Simulation summary

HSE06 hybrid DFT predicts that Cu substituting for B in boron nitride (F-43m) (charge 0, spin 1, about C2v symmetry, nucleus: B with 4 N at 1.54 to 1.57 Å, 2.59 Å from the atom with the most spin, mean of 2 alike) (remark: in a test radical the isotropic part was over 25% off the all-electron value) has an isotropic ¹¹B hyperfine coupling a of -4.47 MHz and an axial ¹¹B hyperfine coupling b (A∥ = a + 2b) of 1.13 MHz.